Calculated properties

Q: What does r²SCAN+U, scaled to measurement give for CaSbS2Br (Pnma)?
A: The Mn²⁺ emission energy (r2SCAN+U) is 1.68 eV.

Q: What does r²SCAN+U, scaled to measurement give for Zn4MgSe5 (P3m1)?
A: The Mn²⁺ emission energy (r2SCAN+U) is 2.25 eV.

Task: estimate the r²SCAN+U, scaled to measurement result for ZnSc2O4 (Fd-3m).
Answer: Mn²⁺ emission energy (r2SCAN+U) 2.59 eV

Task: estimate the r²SCAN+U, scaled to measurement result for CdMg2Se3 (I-4m2).
Answer: Mn²⁺ emission energy (r2SCAN+U) 2.29 eV

Task: estimate the r²SCAN+U, scaled to measurement result for Zn2BaO3 (Immm).
Answer: Mn²⁺ emission energy (r2SCAN+U) 1.66 eV

Q: What does r²SCAN+U, scaled to measurement give for ZrZnF6 (R-3)?
A: The Mn²⁺ emission energy (r2SCAN+U) is 2.11 eV.

Task: estimate the r²SCAN+U, scaled to measurement result for Mg2CdS3 (Fdd2).
Answer: Mn²⁺ emission energy (r2SCAN+U) 2.31 eV

Q: What does r²SCAN+U, scaled to measurement give for Mg3Sn2O7 (Cmc21)?
A: The Mn²⁺ emission energy (r2SCAN+U) is 1.86 eV.

Q: What does r²SCAN+U, scaled to measurement give for Zn3Rb2O4 (C2/c)?
A: The Mn²⁺ emission energy (r2SCAN+U) is 2.06 eV.

Task: estimate the r²SCAN+U, scaled to measurement result for CdLu2O4 (Fd-3m).
Answer: Mn²⁺ emission energy (r2SCAN+U) 2.71 eV

Task: estimate the r²SCAN+U, scaled to measurement result for post-perovskite MgGeO3.
Answer: Mn²⁺ emission energy (r2SCAN+U) 1.85 eV

Task: estimate the r²SCAN+U, scaled to measurement result for Ca2HfO4 (Pbam).
Answer: Mn²⁺ emission energy (r2SCAN+U) 1.64 eV

Task: estimate the r²SCAN+U, scaled to measurement result for ZnBa2TeO6 (R-3m).
Answer: Mn²⁺ emission energy (r2SCAN+U) 1.72 eV

Task: estimate the r²SCAN+U, scaled to measurement result for Ga2Ca3Si3O12 (Ia-3d).
Answer: Mn²⁺ emission energy (r2SCAN+U) 2.13 eV

Q: What does r²SCAN+U, scaled to measurement give for double perovskite MgLa2GeO6?
A: The Mn²⁺ emission energy (r2SCAN+U) is 1.67 eV.

Q: What does r²SCAN+U, scaled to measurement give for ZnHgMg2S4 (I-42m)?
A: The Mn²⁺ emission energy (r2SCAN+U) is 2.16 eV.

Q: What does r²SCAN+U, scaled to measurement give for TlCa2Cl5 (Cmcm)?
A: The Mn²⁺ emission energy (r2SCAN+U) is 1.93 eV.

Q: What does r²SCAN+U, scaled to measurement give for clinopyroxene ZnCaGe2O6?
A: The Mn²⁺ emission energy (r2SCAN+U) is 1.86 eV.

Task: estimate the r²SCAN+U, scaled to measurement result for MgZr2O5 (Cmcm).
Answer: Mn²⁺ emission energy (r2SCAN+U) 1.89 eV

Q: What does r²SCAN+U, scaled to measurement give for Cd2MgSe2S (Cmc2_1)?
A: The Mn²⁺ emission energy (r2SCAN+U) is 2.24 eV.

Task: estimate the r²SCAN+U, scaled to measurement result for Zn4SeS3 (P-43m).
Answer: Mn²⁺ emission energy (r2SCAN+U) 2.18 eV

Q: What does r²SCAN+U, scaled to measurement give for orthorhombic CaZrO3 (Pnma)?
A: The Mn²⁺ emission energy (r2SCAN+U) is 2.01 eV.

Task: estimate the r²SCAN+U, scaled to measurement result for scheelite WSrO4.
Answer: Mn²⁺ emission energy (r2SCAN+U) 2.26 eV

Task: estimate the r²SCAN+U, scaled to measurement result for Ba2CaB2O6 (C2/m).
Answer: Mn²⁺ emission energy (r2SCAN+U) 2.02 eV

Task: estimate the r²SCAN+U, scaled to measurement result for Zn2Li3SbO6 (C2/m).
Answer: Mn²⁺ emission energy (r2SCAN+U) 1.53 eV